Simulation summary

## orthorhombic RhGeAs (Pmn21), spin polarization neglected
r2SCAN results
density: 8.20 g/cm³
cohesive energy: 4.49 eV/atom
states at Fermi level: 0.225 per eV per atom

## triclinic CoGaSn2Sb3 (P-1)
r2SCAN+rVV10 results
energy of formation: -0.04 eV/atom

## cubic InVO3 (Pm-3m)
r2SCAN results
volume: 11.1 Å³/atom

## BaGa2TiO6 (C2/m)
r2SCAN results
net moment: 0.00 μB/atom

## hexagonal Cs5K19Te12 (P-62m)
HSEsol results
calculated least direct gap: 2.58 eV
density: 3.13 g/cm³

## rhombohedral KMn4F12 (R-3), start: r²SCAN
G0W0 from r2SCAN results
band gap by G0W0 from r2SCAN: 1.48 eV
splitting of the conduction edge between the spins by G0W0 from r2SCAN: 2.20 eV
splitting of the valence edge between the spins by G0W0 from r2SCAN: 3.99 eV

## rhombohedral DyZr3N2 (R-3m)
r2SCAN results
density: 7.36 g/cm³
energy above competing phases: 102 meV/atom
states at Fermi level: 0.51 per eV per atom

## orthorhombic Ba2AgSbO5 (Cmmm)
r2SCAN results
volume: 16.2 Å³/atom